DFT results

* wurtzite AlN (#186), neutral Al vacancy (V_Al), 36-atom cell: PBEsol average outward displacement of the defect's nearest neighbors 0.188 Å, greatest distance moved by any host atom 0.211 Å
* SnSi3 (P-4m2), neutral Sn-on-Si antisite (next to 4 Si), 32-atom cell: PBEsol average outward displacement of the defect's nearest neighbors 0.184 Å, greatest distance moved by any host atom 0.185 Å
* Ti2SiGe (#47), neutral Si vacancy (V_Si), 32-atom cell: PBE average outward displacement of the defect's nearest neighbors -0.021 Å, greatest distance moved by any host atom 0.126 Å
* InGa (#221), neutral In vacancy (V_In), 32-atom cell: PBEsol average outward displacement of the defect's nearest neighbors -0.610 Å, greatest distance moved by any host atom 1.256 Å
* CsKH2F4 (#97), neutral Cs vacancy (V_Cs), under +1.6% of biaxial strain in the (001) plane, 32-atom cell: PBEsol average outward displacement of the defect's nearest neighbors 0.019 Å, greatest distance moved by any host atom 1.271 Å
* HfZr2N3 (#11), neutral Zr on the Hf site (Zr_Hf), 24-atom cell: PBEsol average outward displacement of the defect's nearest neighbors 0.034 Å, greatest distance moved by any host atom 0.043 Å
* Mn2TeSe (#166), neutral Se on the Mn site (Se_Mn), 28-atom cell: PBEsol average outward displacement of the defect's nearest neighbors 0.510 Å, greatest distance moved by any host atom 0.741 Å
* GaAl5Sb6 (#156), neutral Al on the Sb site (Al_Sb) (site 1 of 6), 48-atom cell: LDA average outward displacement of the defect's nearest neighbors -0.055 Å, greatest distance moved by any host atom 0.075 Å
* Mg3Cd3S5Se (#156), neutral Mg vacancy (V_Mg) (next to 1 S and 3 Se), 36-atom cell: PBE average outward displacement of the defect's nearest neighbors -0.043 Å, greatest distance moved by any host atom 0.079 Å
* GaBP2 (#156), neutral B on the P site (B_P) (next to 3 B and 1 Ga), 36-atom cell: PBEsol average outward displacement of the defect's nearest neighbors -0.220 Å, greatest distance moved by any host atom 0.333 Å
* ScGa2AlO6 (R3), neutral Al vacancy, 40-atom cell: PBE average outward displacement of the defect's nearest neighbors 0.230 Å, greatest distance moved by any host atom 0.268 Å
* Pt3Se2Te4 (Cm), neutral Se vacancy (site 2 of 2), 27-atom cell: r²SCAN average outward displacement of the defect's nearest neighbors 0.103 Å, greatest distance moved by any host atom 0.220 Å
* InAl3N4 (#156), neutral Al vacancy (V_Al) (site 5 of 6), 48-atom cell: PBEsol average outward displacement of the defect's nearest neighbors 0.293 Å, greatest distance moved by any host atom 0.317 Å
* TiPt3 (#65), neutral Pt vacancy (V_Pt) (site 1 of 2), under -0.5% of biaxial strain in the (110) plane, 32-atom cell: PBEsol average outward displacement of the defect's nearest neighbors -0.054 Å, greatest distance moved by any host atom 0.076 Å
* Sc3BiO6 (R3), neutral Sc vacancy (site 2 of 3), 40-atom cell: PBEsol average outward displacement of the defect's nearest neighbors 0.214 Å, greatest distance moved by any host atom 0.408 Å
* MgZnO2 (#156), neutral O vacancy (V_O) (next to 3 Mg and 1 Zn), 36-atom cell: PBE average outward displacement of the defect's nearest neighbors -0.057 Å, greatest distance moved by any host atom 0.318 Å
* Ta7Nb (#229), neutral Nb vacancy (V_Nb), 32-atom cell: PBE average outward displacement of the defect's nearest neighbors -0.149 Å, greatest distance moved by any host atom 0.149 Å
* Mg4S2SeTe (#156), neutral Te on the Se site (Te_Se), 32-atom cell: PBE average outward displacement of the defect's nearest neighbors 0.142 Å, greatest distance moved by any host atom 0.164 Å
* A15 Nb3Pb (#223), neutral Nb on the Pb site (Nb_Pb), 32-atom cell: PBE average outward displacement of the defect's nearest neighbors -0.054 Å, greatest distance moved by any host atom 0.055 Å
* Au5Sn (#155), neutral Au vacancy (V_Au) (next to 10 Au and 2 Sn), 24-atom cell: PBEsol average outward displacement of the defect's nearest neighbors -0.053 Å, greatest distance moved by any host atom 0.115 Å
* SnSi4CGe4 (#8), neutral Ge vacancy (V_Ge) (site 4 of 4), 30-atom cell: PBEsol average outward displacement of the defect's nearest neighbors -0.557 Å, greatest distance moved by any host atom 0.955 Å
* Cd3ZnS4 (#111), neutral Cd vacancy (V_Cd) (site 2 of 2), under -0.5% of biaxial strain in the (001) plane, 32-atom cell: PBEsol average outward displacement of the defect's nearest neighbors -0.143 Å, greatest distance moved by any host atom 0.165 Å
* In4Te2SeS (P3m1), neutral Te-on-In antisite (site 1 of 4), 32-atom cell: PBE+D3(BJ) average outward displacement of the defect's nearest neighbors 0.145 Å, greatest distance moved by any host atom 0.371 Å
* WMoAl10 (#149), neutral W on the Al site (W_Al) (site 3 of 5), 36-atom cell: PBE average outward displacement of the defect's nearest neighbors -0.017 Å, greatest distance moved by any host atom 0.056 Å